DFT results

Calculations on octylphosphonic acid adsorbed on W (110), bare (surface cell area 1.48 nm²) with optB88-vdW//r²SCAN+rVV10 (remark: not checked against measurements; crowded by its periodic images) yield an adsorption energy of the intact molecule, negative when bound of -2.31 eV.